Simulation summary

metal–ferroelectric–metal stack (P4mm PbTiO3 (001) film, RhAl (001) electrodes with Rh termination, short-circuited), 16 cation planes thick, ending in TiO2 below and PbO above, CsCl-type RhAl strained to fit the film, abrupt single-domain model, polarized away from the top interface; PBEsol with a finer k-mesh on r2SCAN+rVV10 geometries (remark: the same calculation in HSE06 missed its lab check; the electrode is strained by up to 7.8%; carriers spilled into the film in r2SCAN+rVV10, so barriers and fields reflect a pinned band edge, not the interface); n-type Schottky barrier with polarisation pointing away from the interface 0.68 eV; φ_Bn at the interface where P points from the film into the electrode -0.27 eV; hole barrier height for polarization directed away from the interface 0.96 eV; hole SBH at the interface on the head side of the polarization vector 1.91 eV
shorted FeCAP made of (001)-oriented Pca21 Hf0.5Zr0.5O2 and Re(0001) electrodes, single-domain ordered-alloy slab with 8 cation planes, hexagonal close-packed rhenium strained to match it, abrupt contacts, P = 0 for cubic fluorite; PBEsol with a finer k-mesh on r2SCAN+rVV10 geometries (remark: the same calculation in HSE06 missed its lab check; the electrode is strained by up to 5.5%); n-type Schottky barrier with polarisation pointing away from the interface 1.42 eV; φ_Bn at the interface where P points from the film into the electrode 1.96 eV; hole barrier height for polarization directed away from the interface 2.64 eV; hole SBH at the interface on the head side of the polarization vector 2.11 eV
tetragonal BaTiO3(001) thin film (space group P4mm) with platinum (001) top and bottom electrodes shorted together, 17 cation-containing layers, TiO2 facing the electrodes, film at -2% equibiaxial strain, face-centred cubic Pt strained into registry with it, atomically abrupt, monodomain; RPBE on r2SCAN+rVV10 geometries (remark: the same calculation in HSE06 missed its lab check; sensitive to the k-mesh; carriers spilled into the film in r2SCAN+rVV10, so barriers and fields reflect a pinned band edge, not the interface); n-type Schottky barrier with polarisation pointing away from the interface 0.43 eV; φ_Bn at the interface where P points from the film into the electrode -0.26 eV; hole barrier height for polarization directed away from the interface 1.51 eV; hole SBH at the interface on the head side of the polarization vector 2.21 eV
short-circuited VN(111)/Hf0.5Zr0.5O2(001)/VN(111) capacitor with a polar Pca2_1 film and N-terminated electrodes, d = 8 cation planes, ordered cation sublattice, B1-phase VN strained to be commensurate with the film, one domain, abrupt junctions, P referred to the cubic fluorite parent phase; LDA on r2SCAN+rVV10 geometries (remark: the same calculation in HSE06 missed its lab check; an electrode reconstructed; sensitive to spin); n-type Schottky barrier with polarisation pointing away from the interface 1.66 eV; φ_Bn at the interface where P points from the film into the electrode 2.60 eV; hole barrier height for polarization directed away from the interface 2.39 eV; hole SBH at the interface on the head side of the polarization vector 1.45 eV
tetragonal KNbO3(001) film (space group P4mm) between two short-circuited SrO-terminated SrRuO3(001) electrodes, 17 cation planes with NbO2 outermost, SrRuO3 (Pm-3m perovskite) strained to the film's in-plane cell, sharp-interface monodomain model; HSE06 band edges on the r2SCAN+rVV10 line-up (remark: this method missed its lab check; carriers spilled into the film in r2SCAN+rVV10, so barriers and fields reflect a pinned band edge, not the interface); n-type Schottky barrier with polarisation pointing away from the interface 0.35 eV; φ_Bn at the interface where P points from the film into the electrode -0.29 eV; hole barrier height for polarization directed away from the interface 2.56 eV; hole SBH at the interface on the head side of the polarization vector 3.20 eV
tetragonal PbTiO3(001) thin film (space group P4mm) with platinum (001) top and bottom electrodes shorted together, 13 cation planes thick, ending in TiO2, fcc Pt strained to fit the film, abrupt single-domain model; LDA on r2SCAN+rVV10 geometries (remark: the same calculation in HSE06 missed its lab check; a band edge is near the Fermi level in r2SCAN+rVV10, so carriers may spill into the film); n-type Schottky barrier with polarisation pointing away from the interface 0.58 eV; φ_Bn at the interface where P points from the film into the electrode 0.06 eV; hole barrier height for polarization directed away from the interface 1.04 eV; hole SBH at the interface on the head side of the polarization vector 1.56 eV
tetragonal PbTiO3(001) film (space group P4mm) between two short-circuited SrO-terminated SrRuO3(001) electrodes, 17 cation planes thick, ending in TiO2, cubic perovskite SrRuO3 strained to fit the film, abrupt single-domain model, with Zr in place of all the outermost cations at its top interface, polarized toward the top interface; RPBE on r2SCAN+rVV10 geometries (remark: the same calculation in HSE06 missed its lab check; sensitive to spin; a band edge is near the Fermi level in r2SCAN+rVV10, so carriers may spill into the film); n-type Schottky barrier with polarisation pointing away from the interface 1.47 eV; φ_Bn at the interface where P points from the film into the electrode 0.07 eV; hole barrier height for polarization directed away from the interface 0.24 eV; hole SBH at the interface on the head side of the polarization vector 1.64 eV
tetragonal BaTiO3(001) thin film (space group P4mm) with palladium (001) top and bottom electrodes shorted together, 17 cation planes thick, ending in BaO, fcc Pd strained to fit the film, abrupt single-domain model; HSE06 band edges on the r2SCAN+rVV10 line-up (remark: this method missed its lab check); n-type Schottky barrier with polarisation pointing away from the interface 1.63 eV; φ_Bn at the interface where P points from the film into the electrode 1.33 eV; hole barrier height for polarization directed away from the interface 1.69 eV; hole SBH at the interface on the head side of the polarization vector 2.00 eV
(001)-oriented polar orthorhombic Hf0.5Zr0.5O2 film (space group Pca2_1) between two short-circuited RuAl(110) electrodes, 8 cation layers, ordered cation arrangement, CsCl-type RuAl pseudomorphic to the film, single ferroelectric domain, abrupt junctions, P relative to centrosymmetric cubic fluorite; PBEsol on r2SCAN+rVV10 geometries (remark: the same calculation in HSE06 missed its lab check); n-type Schottky barrier with polarisation pointing away from the interface 1.45 eV; φ_Bn at the interface where P points from the film into the electrode 1.33 eV; hole barrier height for polarization directed away from the interface 2.60 eV; hole SBH at the interface on the head side of the polarization vector 2.72 eV
ZrO2(001) thin-film capacitor (monoclinic P21/c phase, Mo(110) electrodes, short-circuited), 8 cation planes thick, clamped to the polar phase's lattice, twofold axis a along the polar phase's long axis, bcc Mo strained to fit the film, abrupt single-domain model; PBEsol on r2SCAN+rVV10 geometries (remark: the same calculation in HSE06 missed its lab check); conduction band offset from the electrode Fermi level, mean of both interfaces 0.72 eV; mean Schottky barrier for holes at the two interfaces 2.91 eV
a shorted capacitor of wurtzite Al0.67Sc0.33N (0001) between Al-ended IrAl(001) electrodes, 8 cation planes thick, ordered alloy with zigzag chains of the rarer cation, CsCl-type IrAl strained to fit the film, abrupt single-domain model; r2SCAN+rVV10 (remark: the same calculation in HSE06 missed its lab check; the electrode is strained by up to 5.7%); n-type Schottky barrier with polarisation pointing away from the interface 0.35 eV; φ_Bn at the interface where P points from the film into the electrode 1.59 eV; hole barrier height for polarization directed away from the interface 3.09 eV; hole SBH at the interface on the head side of the polarization vector 1.85 eV
a shorted capacitor of tetragonal (P4mm) BaTiO3 (001) between Ru-ended RuAl(001) electrodes, 17 cation planes thick, ending in TiO2, CsCl-type RuAl strained to fit the film, abrupt single-domain model; LDA on r2SCAN+rVV10 geometries (remark: the same calculation in HSE06 missed its lab check; the electrode is strained by up to 5.9%; carriers spilled into the film in r2SCAN+rVV10, so barriers and fields reflect a pinned band edge, not the interface); n-type Schottky barrier with polarisation pointing away from the interface 0.42 eV; φ_Bn at the interface where P points from the film into the electrode -0.18 eV; hole barrier height for polarization directed away from the interface 1.34 eV; hole SBH at the interface on the head side of the polarization vector 1.94 eV
short-circuited WN(0001)/HfO2(001)/WN(0001) capacitor with a polar Pca2_1 film and N-terminated electrodes, thickness 8 cation planes, NiAs-structured WN strained in plane to the ferroelectric, atomically sharp interfaces, monodomain, polarization with respect to the cubic fluorite phase; RPBE on r2SCAN+rVV10 geometries (remark: the same calculation in HSE06 missed its lab check; the electrode is strained by up to 6.7%; an electrode reconstructed); n-type Schottky barrier with polarisation pointing away from the interface 1.82 eV; φ_Bn at the interface where P points from the film into the electrode 4.22 eV; hole barrier height for polarization directed away from the interface 2.87 eV; hole SBH at the interface on the head side of the polarization vector 0.46 eV
wurtzite-phase Al0.67Sc0.33N (0001) layer between two grounded Ti-terminated TiN (111) contacts, 8 cation planes thick, ordered alloy with zigzag chains of the rarer cation, at -1% biaxial strain, rock-salt TiN strained to fit the film, abrupt single-domain model; HSE06 band edges on the r2SCAN+rVV10 line-up (remark: this method missed its lab check; the electrode is strained by up to 6.5%); n-type Schottky barrier with polarisation pointing away from the interface 1.17 eV; φ_Bn at the interface where P points from the film into the electrode 2.28 eV; hole barrier height for polarization directed away from the interface 3.33 eV; hole SBH at the interface on the head side of the polarization vector 2.22 eV
short-circuited Al(111)/wurtzite Al0.67Sc0.33N(0001)/Al(111) capacitor, 8 cation planes thick, ordered alloy with zigzag chains of the rarer cation, fcc Al strained to fit the film, abrupt single-domain model, with 1/3 N removed and 1/3 O added for each outermost cation at its top interface, polarized toward the top interface; PBEsol with a finer k-mesh on r2SCAN+rVV10 geometries (remark: the same calculation in HSE06 missed its lab check; an electrode reconstructed; a band edge may be pinned at the Fermi level); n-type Schottky barrier with polarisation pointing away from the interface 0.67 eV; φ_Bn at the interface where P points from the film into the electrode 0.24 eV; hole barrier height for polarization directed away from the interface 2.07 eV; hole SBH at the interface on the head side of the polarization vector 2.49 eV
polar o-phase (Pca21) HfO2 (001) layer between two grounded Si-terminated MoSi2 (001) contacts, 8 cation planes thick, tetragonal MoSi2 strained to fit the film, abrupt single-domain model, polarization counted from cubic fluorite; LDA on r2SCAN+rVV10 geometries (remark: the same calculation in HSE06 missed its lab check); n-type Schottky barrier with polarisation pointing away from the interface 1.56 eV; φ_Bn at the interface where P points from the film into the electrode 2.17 eV; hole barrier height for polarization directed away from the interface 2.81 eV; hole SBH at the interface on the head side of the polarization vector 2.19 eV